Calculated properties

When PtO2(110)/In4Sn3O12(01-1) is calculated with r2SCAN+rVV10 with HSE06 band edges, the valence offset (film less substrate) is 0.96 eV and the conduction offset (film less substrate) is 0.29 eV.
When Cu3NbS4(110)/YCrO3(001) is calculated with r2SCAN+rVV10 with HSE06 band edges, the valence offset (film less substrate) is 0.87 eV and the conduction offset (film less substrate) is -0.99 eV.
When cubic La2O3(110)/Bi2Al4O9(100) is calculated with r2SCAN+rVV10 with HSE06 band edges, the valence offset (film less substrate) is 0.01 eV and the conduction offset (film less substrate) is 1.06 eV.
We ran r2SCAN+rVV10 on cubic CdS(100)/MgGeP2(001) (remark: not checked against measurements) and found that its valence offset (film less substrate) is -0.42 eV and its conduction offset (film less substrate) is -0.58 eV.
We ran r2SCAN+rVV10 with HSE06 band edges on Ba2ZrO4(001)/ZnIn2Te4(100) and found that its valence offset (film less substrate) is -1.37 eV and its conduction offset (film less substrate) is 1.79 eV.
We ran r2SCAN+rVV10 with dielectric-dependent hybrid r2SCAN band edges on AlAs(110)/InGaAs2(112) [zincblende (110)] (remark: not checked against measurements) and found that its valence offset (film less substrate) is -0.85 eV and its conduction offset (film less substrate) is 0.79 eV.
We ran r2SCAN+rVV10 on CuBr(110)/AlGaAs2(100) [zincblende (110)] (remark: not checked against measurements) and found that its valence offset (film less substrate) is 0.08 eV and its conduction offset (film less substrate) is -0.43 eV.
We ran r2SCAN+rVV10 with HSE06 band edges on Zn2SnO4(001) [spinel (100)]/Ba2PdF6(100) and found that its valence offset (film less substrate) is 1.95 eV and its conduction offset (film less substrate) is 0.74 eV.